* TiReO4 [C2/m]: r²SCAN maximum on-site magnetic moment 0.78 μ_B, μ_0M_s 0.00 T, energy of the lowest non-ferromagnetic order relative to the ferromagnetic state -119 meV per magnetic atom
* Ti4Mo [Fmmm]: r²SCAN maximum on-site magnetic moment 0.84 μ_B, μ_0M_s 0.00 T, spin polarization ratio at the Fermi energy (absolute value) 0.00 %, energy of the lowest non-ferromagnetic order relative to the ferromagnetic state -4.8 meV per magnetic atom
* monoclinic YMnGeO$_{5}$ [C2/c]: r²SCAN maximum on-site magnetic moment 3.17 μ_B, μ_0M_s 0.00 T, energy of the lowest non-ferromagnetic order relative to the ferromagnetic state -6 meV per magnetic atom
* tetragonal Sr$_{2}$YFe$_{3}$O$_{8}$ [P4/mmm]: r²SCAN maximum on-site magnetic moment 3.68 μ_B, μ_0M_s 0.00 T, energy of the lowest non-ferromagnetic order relative to the ferromagnetic state -345 meV per magnetic atom
* tetragonal Fe$_{2}$CuGe [P4/mmm]: r²SCAN maximum on-site magnetic moment 2.80 μ_B, μ_0M_s 0.00 T, spin polarization ratio at the Fermi energy (absolute value) 0.00 %, energy of the lowest non-ferromagnetic order relative to the ferromagnetic state -15 meV per magnetic atom
* monoclinic FeZrF$_{7}$ [C2/m]: r2SCAN+U+rVV10 maximum on-site magnetic moment 4.09 μ_B, μ_0M_s 0.00 T, energy of the lowest non-ferromagnetic order relative to the ferromagnetic state -51 meV per magnetic atom
* monoclinic CrMoF$_{7}$ [C2]: r2SCAN+U+rVV10 maximum on-site magnetic moment 2.40 μ_B, μ_0M_s 0.00 T, energy of the lowest non-ferromagnetic order relative to the ferromagnetic state -6 meV per magnetic atom
* orthorhombic copper germanate [Pmma]: r2SCAN+U maximum on-site magnetic moment 0.73 μ_B, μ_0M_s 0.00 T, energy of the lowest non-ferromagnetic order relative to the ferromagnetic state -15.3 meV per magnetic atom
* monoclinic PbZr$_{3}$O$_{2}$ [Pc]: r2SCAN+rVV10 (remark: the magnetic order is undecided) maximum on-site magnetic moment 0.13 μ_B, μ_0M_s 0.02 T, spin polarization ratio at the Fermi energy (absolute value) 12 %, energy of the lowest non-ferromagnetic order relative to the ferromagnetic state 3 meV per magnetic atom
* monoclinic CaLaCoRuO$_{6}$ [P2$_{1}$]: r2SCAN+U maximum on-site magnetic moment 2.55 μ_B, μ_0M_s 0.00 T, energy of the lowest non-ferromagnetic order relative to the ferromagnetic state -41 meV per magnetic atom
* triclinic Mg$_{4}$MnV$_{3}$(PO$_{4}$)$_{4}$(OH)F$_{3}$ [P1]: r2SCAN+U maximum on-site magnetic moment 4.23 μ_B, μ_0M_s 0.00 T, energy of the lowest non-ferromagnetic order relative to the ferromagnetic state -60 meV per magnetic atom
* monoclinic V$_{2}$OS$_{3}$ [Pm]: r2SCAN+rVV10 (remark: the magnetic order is undecided) maximum on-site magnetic moment 0.96 μ_B, μ_0M_s 0.00 T, spin polarization ratio at the Fermi energy (absolute value) 0.00 %, energy of the lowest non-ferromagnetic order relative to the ferromagnetic state -2 meV per magnetic atom
* TiMn2C [P4/nmm]: r²SCAN maximum on-site magnetic moment 3.35 μ_B, μ_0M_s 0.03 T, spin polarization ratio at the Fermi energy (absolute value) 3 %
* hexagonal Ni$_{7}$B [P6$_{3}$/mmc]: r²SCAN (remark: the magnetic order is undecided) maximum on-site magnetic moment 0.86 μ_B, μ_0M_s 0.00 T, spin polarization ratio at the Fermi energy (absolute value) 0.00 %, energy of the lowest non-ferromagnetic order relative to the ferromagnetic state -1 meV per magnetic atom
* orthorhombic manganese(II) sulfide (MnS) [Ibam]: r²SCAN maximum on-site magnetic moment 4.26 μ_B, μ_0M_s 0.00 T, energy of the lowest non-ferromagnetic order relative to the ferromagnetic state -162.4 meV per magnetic atom [lab value: MnS (α, Fm-3m): ordered moment 5 μB (for Mn, 4.2 K)]
* monoclinic Sr$_{4}$CoFeN$_{4}$ [P2$_{1}$/m]: r²SCAN (remark: the magnetic order is undecided) maximum on-site magnetic moment 2.45 μ_B, μ_0M_s 0.00 T, energy of the lowest non-ferromagnetic order relative to the ferromagnetic state -177 meV per magnetic atom
* triclinic Cr$_{2}$InSi [P-1]: r²SCAN maximum on-site magnetic moment 3.10 μ_B, μ_0M_s 0.00 T, spin polarization ratio at the Fermi energy (absolute value) 0.00 %
* tetragonal ZrCo$_{3}$Ge$_{3}$ [I4/mmm]: r²SCAN (remark: the magnetic order is undecided) maximum on-site magnetic moment 0.83 μ_B, μ_0M_s 0.11 T, spin polarization ratio at the Fermi energy (absolute value) 4 %, energy of the lowest non-ferromagnetic order relative to the ferromagnetic state -1 meV per magnetic atom
* tetragonal MgMnFeS$_{3}$ [P4/nmm]: r2SCAN+rVV10 maximum on-site magnetic moment 4.30 μ_B, μ_0M_s 0.00 T, spin polarization ratio at the Fermi energy (absolute value) 0.00 %, energy of the lowest non-ferromagnetic order relative to the ferromagnetic state -136 meV per magnetic atom
* orthorhombic Nb$_{3}$As$_{4}$ [Pnma]: r2SCAN+rVV10 maximum on-site magnetic moment 0.34 μ_B, μ_0M_s 0.10 T, spin polarization ratio at the Fermi energy (absolute value) 43 %, energy of the lowest non-ferromagnetic order relative to the ferromagnetic state 4 meV per magnetic atom
* rhombohedral Y$_{2}$CoRu$_{3}$ [R-3m]: r²SCAN maximum on-site magnetic moment 1.59 μ_B, μ_0M_s 0.09 T, spin polarization ratio at the Fermi energy (absolute value) 29 %, energy of the lowest non-ferromagnetic order relative to the ferromagnetic state 29 meV per magnetic atom
* Cu₂RhTiO₆ [P-1]: r²SCAN maximum on-site magnetic moment 0.67 μ_B, μ_0M_s 0.02 T, spin polarization ratio at the Fermi energy (absolute value) 11 %
* monoclinic Ti$_{5}$Ge [P2$_{1}$/m]: r²SCAN maximum on-site magnetic moment 0.53 μ_B, μ_0M_s 0.00 T, spin polarization ratio at the Fermi energy (absolute value) 0.00 %, energy of the lowest non-ferromagnetic order relative to the ferromagnetic state -8 meV per magnetic atom
* hexagonal strontium molybdate(IV) (SrMoO$_{3}$) [P6$_{3}$/mmc]: r²SCAN maximum on-site magnetic moment 0.55 μ_B, μ_0M_s 0.00 T, spin polarization ratio at the Fermi energy (absolute value) 0.00 %